Computed values

YCl (C2/m)
functional: HSE12s
calculated band gap: 0.0 eV

Au₂CuIn₂Sn (No. 160)
functional: SOGGA
remark: doubtful: it includes the strain energy of another functional's geometry
formation energy: -0.1 eV per atom

Hf₂GaN (No. 160)
functional: HISS+SOC
volume: 15 Å^3/atom

CdPb₂Se₃ (No. 164), on the lattice of MgPb2Se3
functional: DFT (r2SCAN)
calculated direct band gap: 0.907 eV

CaBi2TiO6 (R3)
functional: r²SCAN+D3(BJ)-ATM
low-frequency dielectric constant: 36

Mg₂SnSiN₄ (No. 121)
functional: DFT-PBEsol
low-frequency dielectric constant: 9

Yb₆LuScO₂ (No. 225)
functional: DFT-PBEsol
incompressibility: 53 GPa

HgZn₈ (No. 139)
functional: GAM
electronic density of states near the Fermi level (within about 0.2 eV): 0.344 states/eV per atom

Ba₂GaNbO₆ (No. 225)
functional: MACE-MPA-0+D3(BJ) (machine-learned potential)
lowest q = 0 optical phonon frequency ν_opt (minus sign if imaginary): 127.0 cm⁻¹

PbSn₅S₆ (No. 12)
functional: hybrid DFT (HSE06)
calculated band gap: 0.0 eV

Bi₂Sb₂S₃ (No. 166)
functional: TASK
calculated band gap: 0.0 eV

L12 Ni₃Co
functional: hybrid DFT (HSE06)
remark: doubtful: the cells may be in different spin or electronic states, so their differences needn't come from the stated change
volume: 11 Å^3/atom

MgYAuGa (No. 216)
functional: hybrid DFT (HSE06)
remark: without LO-TO splitting
highest phonon wavenumber at q = 0 (without LO–TO splitting): 210 cm⁻¹

iron(III) niobate (No. 30), on the lattice of ScNbO4
functional: DFT (r2SCAN)
remark: without LO-TO splitting
highest phonon wavenumber at q = 0 (without LO–TO splitting): 786 cm⁻¹
expt.: unstrained FeNbO4 (monoclinic, P2/c): highest zone-centre phonon = 818 cm⁻¹ (Ag, highest Raman-active mode, Raman spectroscopy)

zinc-blende GaAs (F-43m), +4.5% uniaxial strain along [001], other dimensions held
functional: SCAN
calculated band gap: 0.3 eV
expt.: unstrained GaAs (F-43m): band gap = 1.42 eV (300 K, bulk)

Ge₅SSe₃Te (No. 107)
functional: DFT (r2SCAN)
me*: 0.21 m₀